Computed values

PET-MAD, harmonic, on a structure that the potential relaxed and DFT didn't gives YMoSbO7 in P2/c a MLIP-predicted lowest ω_opt(Γ) (< 0 if imaginary) of 20 1/cm, a highest Γ-point phonon frequency without LO-TO splitting (machine-learning potential) of 925 1/cm, a lowest phonon frequency at cell-doubling wavevectors from a machine-learning potential (negative if imaginary) of 32 1/cm, a wavenumber of the largest imaginary mode from a machine-learned force field (written as negative, 0 if absent) of 0 1/cm, a highest phonon wavenumber calculated with a machine-learning force field of 947 1/cm and a mean phonon frequency ⟨ω⟩ (MLIP) of 378 1/cm.
a learned potential, harmonic, on a structure that the potential relaxed and DFT didn't predicts that K4Ag4BrF15 in Cm has a MLIP-predicted lowest ω_opt(Γ) (< 0 if imaginary) of 29 1/cm, a highest Γ-point phonon frequency without LO-TO splitting (machine-learning potential) of 648 1/cm, a lowest phonon frequency at cell-doubling wavevectors from a machine-learning potential (negative if imaginary) of 19 1/cm, a wavenumber of the largest imaginary mode from a machine-learned force field (written as negative, 0 if absent) of 0 1/cm, a highest phonon wavenumber calculated with a machine-learning force field of 660 1/cm and a mean phonon frequency ⟨ω⟩ (MLIP) of 240 1/cm.
PET-OMat, harmonic, on a structure that the potential relaxed and DFT didn't gives Fe2Ga2Ge3 in P-4m2 a MLIP-predicted lowest ω_opt(Γ) (< 0 if imaginary) of -24 1/cm, a highest Γ-point phonon frequency without LO-TO splitting (machine-learning potential) of 285 1/cm, a lowest phonon frequency at cell-doubling wavevectors from a machine-learning potential (negative if imaginary) of -24 1/cm, a wavenumber of the largest imaginary mode from a machine-learned force field (written as negative, 0 if absent) of -24 1/cm and a highest phonon wavenumber calculated with a machine-learning force field of 290 1/cm.
PET-MAD, harmonic, on a structure that the potential relaxed and DFT didn't predicts that Ba3Sn3Bi4 in P21/m has a MLIP-predicted lowest ω_opt(Γ) (< 0 if imaginary) of 19 1/cm, a highest Γ-point phonon frequency without LO-TO splitting (machine-learning potential) of 153 1/cm, a lowest phonon frequency at cell-doubling wavevectors from a machine-learning potential (negative if imaginary) of 11 1/cm, a wavenumber of the largest imaginary mode from a machine-learned force field (written as negative, 0 if absent) of 0 1/cm, a highest phonon wavenumber calculated with a machine-learning force field of 153 1/cm and a mean phonon frequency ⟨ω⟩ (MLIP) of 73 1/cm.
PET-MAD, harmonic, on a structure that the potential relaxed and DFT didn't predicts that Nb5N4 in Pm has a MLIP-predicted lowest ω_opt(Γ) (< 0 if imaginary) of 23 1/cm, a highest Γ-point phonon frequency without LO-TO splitting (machine-learning potential) of 699 1/cm, a lowest phonon frequency at cell-doubling wavevectors from a machine-learning potential (negative if imaginary) of 11 1/cm, a wavenumber of the largest imaginary mode from a machine-learned force field (written as negative, 0 if absent) of 0 1/cm, a highest phonon wavenumber calculated with a machine-learning force field of 699 1/cm and a mean phonon frequency ⟨ω⟩ (MLIP) of 363 1/cm.
a learned potential, harmonic, on a structure that the potential relaxed and DFT didn't predicts that K6MgSi8 in Pa-3 has a MLIP-predicted lowest ω_opt(Γ) (< 0 if imaginary) of 24 1/cm, a highest Γ-point phonon frequency without LO-TO splitting (machine-learning potential) of 489 1/cm, a lowest phonon frequency at cell-doubling wavevectors from a machine-learning potential (negative if imaginary) of 23 1/cm, a wavenumber of the largest imaginary mode from a machine-learned force field (written as negative, 0 if absent) of 0 1/cm, a highest phonon wavenumber calculated with a machine-learning force field of 489 1/cm and a mean phonon frequency ⟨ω⟩ (MLIP) of 180 1/cm.
PET-MAD, harmonic, on a structure that the potential relaxed and DFT didn't gives Hf2TeO6 in P2_1/c a MLIP-predicted lowest ω_opt(Γ) (< 0 if imaginary) of -54 1/cm, a highest Γ-point phonon frequency without LO-TO splitting (machine-learning potential) of 781 1/cm, a lowest phonon frequency at cell-doubling wavevectors from a machine-learning potential (negative if imaginary) of -54 1/cm, a wavenumber of the largest imaginary mode from a machine-learned force field (written as negative, 0 if absent) of -54 1/cm and a highest phonon wavenumber calculated with a machine-learning force field of 783 1/cm.
PET-OMat, harmonic, on a structure that the potential relaxed and DFT didn't predicts that Y5Si2 in C2/m has a MLIP-predicted lowest ω_opt(Γ) (< 0 if imaginary) of 80 1/cm, a highest Γ-point phonon frequency without LO-TO splitting (machine-learning potential) of 273 1/cm, a lowest phonon frequency at cell-doubling wavevectors from a machine-learning potential (negative if imaginary) of 34 1/cm, a wavenumber of the largest imaginary mode from a machine-learned force field (written as negative, 0 if absent) of 0 1/cm, a highest phonon wavenumber calculated with a machine-learning force field of 283 1/cm and a mean phonon frequency ⟨ω⟩ (MLIP) of 143 1/cm.
PET-MAD, harmonic, on a structure that the potential relaxed and DFT didn't gives Ba4CaGe in P4/nmm a MLIP-predicted lowest ω_opt(Γ) (< 0 if imaginary) of 23 1/cm, a highest Γ-point phonon frequency without LO-TO splitting (machine-learning potential) of 212 1/cm, a lowest phonon frequency at cell-doubling wavevectors from a machine-learning potential (negative if imaginary) of 11 1/cm, a wavenumber of the largest imaginary mode from a machine-learned force field (written as negative, 0 if absent) of 0 1/cm, a highest phonon wavenumber calculated with a machine-learning force field of 221 1/cm and a mean phonon frequency ⟨ω⟩ (MLIP) of 83 1/cm.
PET-MAD, harmonic, on a structure that the potential relaxed and DFT didn't predicts that TaB6 in P-3m1 has a MLIP-predicted lowest ω_opt(Γ) (< 0 if imaginary) of -223 1/cm, a highest Γ-point phonon frequency without LO-TO splitting (machine-learning potential) of 1041 1/cm, a lowest phonon frequency at cell-doubling wavevectors from a machine-learning potential (negative if imaginary) of -239 1/cm, a wavenumber of the largest imaginary mode from a machine-learned force field (written as negative, 0 if absent) of -239 1/cm and a highest phonon wavenumber calculated with a machine-learning force field of 1041 1/cm.
PET-MAD, harmonic, on a structure that the potential relaxed and DFT didn't predicts that LaGaO2 in P2_1 has a MLIP-predicted lowest ω_opt(Γ) (< 0 if imaginary) of 21 1/cm, a highest Γ-point phonon frequency without LO-TO splitting (machine-learning potential) of 624 1/cm, a lowest phonon frequency at cell-doubling wavevectors from a machine-learning potential (negative if imaginary) of -25 1/cm, a wavenumber of the largest imaginary mode from a machine-learned force field (written as negative, 0 if absent) of -25 1/cm and a highest phonon wavenumber calculated with a machine-learning force field of 633 1/cm.
PET-OMat, harmonic, on a structure that the potential relaxed and DFT didn't predicts that NiW2O7 in C2/c has a MLIP-predicted lowest ω_opt(Γ) (< 0 if imaginary) of 68 1/cm, a highest Γ-point phonon frequency without LO-TO splitting (machine-learning potential) of 932 1/cm, a lowest phonon frequency at cell-doubling wavevectors from a machine-learning potential (negative if imaginary) of 43 1/cm, a wavenumber of the largest imaginary mode from a machine-learned force field (written as negative, 0 if absent) of 0 1/cm, a highest phonon wavenumber calculated with a machine-learning force field of 957 1/cm and a mean phonon frequency ⟨ω⟩ (MLIP) of 381 1/cm.
PET-MAD, harmonic, on a structure that the potential relaxed and DFT didn't predicts that La2PdS5 in Pc has a MLIP-predicted lowest ω_opt(Γ) (< 0 if imaginary) of 13 1/cm, a highest Γ-point phonon frequency without LO-TO splitting (machine-learning potential) of 443 1/cm, a lowest phonon frequency at cell-doubling wavevectors from a machine-learning potential (negative if imaginary) of 6 1/cm, a wavenumber of the largest imaginary mode from a machine-learned force field (written as negative, 0 if absent) of 0 1/cm, a highest phonon wavenumber calculated with a machine-learning force field of 443 1/cm and a mean phonon frequency ⟨ω⟩ (MLIP) of 192 1/cm.
PET-MAD, harmonic, on a structure that the potential relaxed and DFT didn't gives W6Ge in P4/nmm a MLIP-predicted lowest ω_opt(Γ) (< 0 if imaginary) of 40 1/cm, a highest Γ-point phonon frequency without LO-TO splitting (machine-learning potential) of 232 1/cm, a lowest phonon frequency at cell-doubling wavevectors from a machine-learning potential (negative if imaginary) of 20 1/cm, a wavenumber of the largest imaginary mode from a machine-learned force field (written as negative, 0 if absent) of 0 1/cm, a highest phonon wavenumber calculated with a machine-learning force field of 255 1/cm and a mean phonon frequency ⟨ω⟩ (MLIP) of 153 1/cm.
a learned potential, harmonic, on a structure that the potential relaxed and DFT didn't gives CsInZr6F26 in P3m1 a MLIP-predicted lowest ω_opt(Γ) (< 0 if imaginary) of 39 1/cm, a highest Γ-point phonon frequency without LO-TO splitting (machine-learning potential) of 642 1/cm, a lowest phonon frequency at cell-doubling wavevectors from a machine-learning potential (negative if imaginary) of 18 1/cm, a wavenumber of the largest imaginary mode from a machine-learned force field (written as negative, 0 if absent) of 0 1/cm, a highest phonon wavenumber calculated with a machine-learning force field of 676 1/cm and a mean phonon frequency ⟨ω⟩ (MLIP) of 293 1/cm.
PET-OMat, harmonic, on a structure that the potential relaxed and DFT didn't predicts that Ag3NiNbO5 in P-1 has a MLIP-predicted lowest ω_opt(Γ) (< 0 if imaginary) of 32 1/cm, a highest Γ-point phonon frequency without LO-TO splitting (machine-learning potential) of 777 1/cm, a lowest phonon frequency at cell-doubling wavevectors from a machine-learning potential (negative if imaginary) of 15 1/cm, a wavenumber of the largest imaginary mode from a machine-learned force field (written as negative, 0 if absent) of 0 1/cm, a highest phonon wavenumber calculated with a machine-learning force field of 782 1/cm and a mean phonon frequency ⟨ω⟩ (MLIP) of 274 1/cm.
PET-MAD, harmonic, on a structure that the potential relaxed and DFT didn't gives LuMoGe in Pnma a MLIP-predicted lowest ω_opt(Γ) (< 0 if imaginary) of 77 1/cm, a highest Γ-point phonon frequency without LO-TO splitting (machine-learning potential) of 239 1/cm, a lowest phonon frequency at cell-doubling wavevectors from a machine-learning potential (negative if imaginary) of 48 1/cm, a wavenumber of the largest imaginary mode from a machine-learned force field (written as negative, 0 if absent) of 0 1/cm, a highest phonon wavenumber calculated with a machine-learning force field of 239 1/cm and a mean phonon frequency ⟨ω⟩ (MLIP) of 151 1/cm.
a learned potential, harmonic, on a structure that the potential relaxed and DFT didn't predicts that Sc2GeS5 in Imm2 has a MLIP-predicted lowest ω_opt(Γ) (< 0 if imaginary) of 71 1/cm, a highest Γ-point phonon frequency without LO-TO splitting (machine-learning potential) of 449 1/cm, a lowest phonon frequency at cell-doubling wavevectors from a machine-learning potential (negative if imaginary) of 43 1/cm, a wavenumber of the largest imaginary mode from a machine-learned force field (written as negative, 0 if absent) of 0 1/cm, a highest phonon wavenumber calculated with a machine-learning force field of 457 1/cm and a mean phonon frequency ⟨ω⟩ (MLIP) of 240 1/cm.
PET-OMat, harmonic, on a structure that the potential relaxed and DFT didn't gives CoZn2In in P-42_1m a MLIP-predicted lowest ω_opt(Γ) (< 0 if imaginary) of 52 1/cm, a highest Γ-point phonon frequency without LO-TO splitting (machine-learning potential) of 294 1/cm, a lowest phonon frequency at cell-doubling wavevectors from a machine-learning potential (negative if imaginary) of 47 1/cm, a wavenumber of the largest imaginary mode from a machine-learned force field (written as negative, 0 if absent) of 0 1/cm, a highest phonon wavenumber calculated with a machine-learning force field of 294 1/cm and a mean phonon frequency ⟨ω⟩ (MLIP) of 141 1/cm.
PET-MAD, harmonic, on a structure that the potential relaxed and DFT didn't gives Cu4Si3 in I-4m2 a MLIP-predicted lowest ω_opt(Γ) (< 0 if imaginary) of 16 1/cm, a highest Γ-point phonon frequency without LO-TO splitting (machine-learning potential) of 523 1/cm, a lowest phonon frequency at cell-doubling wavevectors from a machine-learning potential (negative if imaginary) of -14 1/cm, a wavenumber of the largest imaginary mode from a machine-learned force field (written as negative, 0 if absent) of -14 1/cm and a highest phonon wavenumber calculated with a machine-learning force field of 523 1/cm.
PET-MAD, harmonic, on a structure that the potential relaxed and DFT didn't gives HfGeF8 in Cccm a MLIP-predicted lowest ω_opt(Γ) (< 0 if imaginary) of 43 1/cm, a highest Γ-point phonon frequency without LO-TO splitting (machine-learning potential) of 790 1/cm, a lowest phonon frequency at cell-doubling wavevectors from a machine-learning potential (negative if imaginary) of 31 1/cm, a wavenumber of the largest imaginary mode from a machine-learned force field (written as negative, 0 if absent) of 0 1/cm, a highest phonon wavenumber calculated with a machine-learning force field of 799 1/cm and a mean phonon frequency ⟨ω⟩ (MLIP) of 321 1/cm.
a learned potential, harmonic, on a structure that the potential relaxed and DFT didn't predicts that W5Mn2B6 in Amm2 has a MLIP-predicted lowest ω_opt(Γ) (< 0 if imaginary) of 79 1/cm, a highest Γ-point phonon frequency without LO-TO splitting (machine-learning potential) of 726 1/cm, a lowest phonon frequency at cell-doubling wavevectors from a machine-learning potential (negative if imaginary) of 39 1/cm, a wavenumber of the largest imaginary mode from a machine-learned force field (written as negative, 0 if absent) of 0 1/cm, a highest phonon wavenumber calculated with a machine-learning force field of 751 1/cm and a mean phonon frequency ⟨ω⟩ (MLIP) of 364 1/cm.
PET-MAD, harmonic, on a structure that the potential relaxed and DFT didn't predicts that BiAlRuTe5 in Pmn21 has a MLIP-predicted lowest ω_opt(Γ) (< 0 if imaginary) of 4 1/cm, a highest Γ-point phonon frequency without LO-TO splitting (machine-learning potential) of 390 1/cm, a lowest phonon frequency at cell-doubling wavevectors from a machine-learning potential (negative if imaginary) of 2 1/cm, a wavenumber of the largest imaginary mode from a machine-learned force field (written as negative, 0 if absent) of 0 1/cm, a highest phonon wavenumber calculated with a machine-learning force field of 391 1/cm and a mean phonon frequency ⟨ω⟩ (MLIP) of 135 1/cm.
PET-MAD, harmonic, on a structure that the potential relaxed and DFT didn't gives Mg4HfN4 in Pnnm a MLIP-predicted lowest ω_opt(Γ) (< 0 if imaginary) of 66 1/cm, a highest Γ-point phonon frequency without LO-TO splitting (machine-learning potential) of 732 1/cm, a lowest phonon frequency at cell-doubling wavevectors from a machine-learning potential (negative if imaginary) of 52 1/cm, a wavenumber of the largest imaginary mode from a machine-learned force field (written as negative, 0 if absent) of 0 1/cm, a highest phonon wavenumber calculated with a machine-learning force field of 770 1/cm and a mean phonon frequency ⟨ω⟩ (MLIP) of 381 1/cm.